compound, system, method, "mean Na charge state from Bader partitioning, positive for electron loss [e]", "mean Hf charge state from Bader partitioning, positive for electron loss [e]", "mean O charge state from Bader partitioning, positive for electron loss [e]"
"sodium-doped HfO2, monoclinic P21/c polymorph, 6.25% cation-site substitution, 4.69% of O sites vacant as compensation", "stress-free, one quasi-random Hf30Na2O61 cell", r²SCAN+rVV10, 0.87, 2.71, -1.36